(110) tetragonal TaCo₂Al surface [P4/mmm], 5.9 Å thick film
functional: PET-OMat-S (machine-learned potential)
surface formation energy: 2.19 J/m^2

(010) orthorhombic Ti₂CN surface [Cmmm], 4.2 Å thick film
functional: PET-OMAD-S (machine-learned potential)
surface formation energy: 1.78 J/m^2

(110) L10 NiFe surface, 7.0 Å thick film
functional: WC
remark: doubtful: it includes the strain energy of another functional's geometry
surface formation energy: 2.76 J/m^2

(001) orthorhombic TaW₂ surface [Fmmm], 20.2 Å thick film
functional: MACE-MPA-0 (machine-learned potential)
surface formation energy: 3.38 J/m^2

(101̄0) hexagonal MnBi surface [P6₃/mmc], 11.0 Å thick film
functional: PBEsol
surface formation energy: 0.85 J/m^2

(112̄0) trigonal ZrTaCN surface [P3m1], 9.4 Å thick film
functional: PBE
surface formation energy: 2.90 J/m^2

(001) monoclinic ZrTiO₄ surface [C2/m], 13.0 Å thick film
functional: MACE-MPA-0+D3(BJ) (machine-learned potential)
surface formation energy: 0.64 J/m^2

(101̄0) rhombohedral TiTaC₂ surface [R3̄m], 5.4 Å thick film
functional: MACE-MPA-0 (machine-learned potential)
surface formation energy: 3.58 J/m^2

(112̄0) rhombohedral TiNiSi₄ surface [R3̄m], 7.3 Å thick film
functional: LDA
remark: doubtful: it includes the strain energy of another functional's geometry
surface formation energy: 1.77 J/m^2

PbCdSSe [P63mc], (10-10) surface, 7.1 Å film
functional: PBE
surface formation energy: 0.10 J/m^2

(101̄0) AlN surface, 8.1 Å thick film
functional: PBE
surface formation energy: 2.11 J/m^2

(112̄0) trigonal K₂PdC₂ surface [P3̄m1], 7.8 Å thick film
functional: LDA
surface formation energy: 0.50 J/m^2

(111) cubic SrH₂ surface [Fm3̄m], 10.2 Å thick film
functional: r²SCAN
remark: doubtful: it includes the strain energy of another functional's geometry
surface formation energy: 0.35 J/m^2

(100) orthorhombic WOS surface [Cmmm], 10.4 Å thick film
functional: PW91
remark: doubtful: it includes the strain energy of another functional's geometry
surface formation energy: 0.94 J/m^2

(001) tetragonal LiAlO₂ surface [P4₁2₁2], 4.7 Å thick film
functional: rigid-ion Morse (force field)
surface formation energy: 2.00 J/m^2

ScAlN2 [R3m], (11-20) surface, 11.5 Å film
functional: PET-OMAD-S (machine-learned potential)
surface formation energy: 1.45 J/m^2

(100) orthorhombic WTiO₄ surface [Imm2], 4.0 Å thick film
functional: r²SCAN
remark: doubtful: it includes the strain energy of another functional's geometry
surface formation energy: 0.49 J/m^2

(001) cubic NiH surface [Fm3̄m], 11.2 Å thick film
functional: r²SCAN
remark: doubtful: it includes the strain energy of another functional's geometry
surface formation energy: 1.46 J/m^2

(110) monoclinic Mg₄ZnO₅ surface [C2/m], 8.5 Å thick film
functional: PBE
remark: doubtful: it includes the strain energy of another functional's geometry
surface formation energy: 2.35 J/m^2

chalcopyrite CuInSe2 [I-42d], (110) surface, 4.1 Å film
functional: PBE
surface formation energy: 0.31 J/m^2

(001) orthorhombic Ta₂NbC₃ surface [Immm], 4.8 Å thick film
functional: LDA
remark: doubtful: it includes the strain energy of another functional's geometry
surface formation energy: 4.00 J/m^2

(112̄0) rhombohedral PbGeCSi surface [R3m], 5.8 Å thick film
functional: PBE
surface formation energy: 0.90 J/m^2

HfNbCN [P3m1], (11-20) surface, 7.7 Å film
functional: PBEsol
surface formation energy: 3.43 J/m^2

(101̄0) hexagonal ZrN surface [P6₃/mmc], 11.1 Å thick film
functional: LDA
remark: doubtful: it includes the strain energy of another functional's geometry
surface formation energy: 2.57 J/m^2

(101̄0) hexagonal NbSiC₂ surface [P6₃mc], 13.8 Å thick film
functional: SevenNet-l3i5 (machine-learned potential)
surface formation energy: 1.42 J/m^2

(110) monoclinic Nb₃Mo₄ surface [C2/m], 8.7 Å thick film
functional: PBEsol
surface formation energy: 3.06 J/m^2

Al2CTe [R3m], (11-20) surface, 7.2 Å film
functional: r²SCAN+SOC
remark: doubtful: it includes the strain energy of another functional's geometry
surface formation energy: 0.50 J/m^2

(112̄0) trigonal InGaP₂ surface [P3m1], 4.0 Å thick film
functional: r²SCAN
surface formation energy: 0.56 J/m^2

(101) tetragonal CuO surface [P4₂/mmc], 10.2 Å thick film
functional: PBE
surface formation energy: 0.57 J/m^2

(010) orthorhombic MgCd₂S₃ surface [Imm2], 12.2 Å thick film
functional: r²SCAN
surface formation energy: 0.48 J/m^2

L10 NiPd [P4/mmm], (110) surface, 5.8 Å film
functional: PBE
surface formation energy: 1.70 J/m^2

BeZn2S2Se [P3m1], (11-20) surface, 5.6 Å film
functional: r²SCAN
surface formation energy: 0.46 J/m^2